compound, space group, system, theory, remark, result
Ir2 Mg1 O6, P4_2/mnm, -, PBEsol, -, elastic stiffness constant C33 438.6 GPa; elastic stiffness constant C44 96.66 GPa; Poisson's ratio (Voigt–Reuss–Hill average) 0.323
Ge4 La3 Pt2 (010), C2/m, film thickness 4.3 Å, r2SCAN, -, average nearest-neighbor distance 2.606 Å; slab thickness between the outermost nuclei 2.719 Å; min. internuclear distance 2.411 Å
Cu1 V5, Cmmm, -, r2SCAN+rVV10, -, atomic volume 12.9 A^3/atom
GaAl3B2As6, P3m1, "Se substituting for As (site 3 of 6), 1 in 24", vdW-DF3-opt1, -, calculated highest occupied to lowest unoccupied eigenvalue gap 0.000 eV
Co2Ga2Ge, P-3m1, "(10-10) surface, 13.7 Å film", OFR2, -, WF 4.53 eV
Pt3 Se4, I4_1/amd, "Cu at the Pt position (Cu(Pt)) (6-fold site), 1 in every 12 substituted", HSE06, -, substitution energy 1.20 eV
KReBr6, R-3, -, PBEsol, -, average DOS within approximately ±0.4 eV of the Fermi level 0.467 states/eV per atom; spin polarisation of the electronic states near the Fermi level 81.79 %; highest spin magnetic moment among all atomic sites 1.539 μB
Au3VSe4, P-43m, -, SCAN+rVV10, -, directionally averaged hole effective mass (harmonic mean) 0.343 m0
Sc4RhNi2, R-3m, "(0001) surface, 7.2 Å film", PBEsol, -, surface formation energy 1.10 J/m2
Au2 Ca1 Si2 (100), I4/mmm, film thickness 12.9 Å, HSE06, -, average DOS within approximately ±0.2 eV of the Fermi level 0.329 states/eV per atom
C3 Si2 W1 (100), I-4m2, film thickness 4.7 Å, r2SCAN, -, average nearest-neighbor distance 1.851 Å; slab thickness between the outermost nuclei 3.302 Å; min. internuclear distance 1.775 Å
ordered Cd0.5Hg0.25Zn0.25Te, R3m, "Bi at the Te position (Bi(Te)) (next to 1 Cd and 3 Hg), 1 in every 16 substituted", HSE06, "doubtful: a missing or small moment may come from starting with too little spin, or none", cell spin magnetic moment 0.000 μB; highest spin magnetic moment among all atomic sites 0.000 μB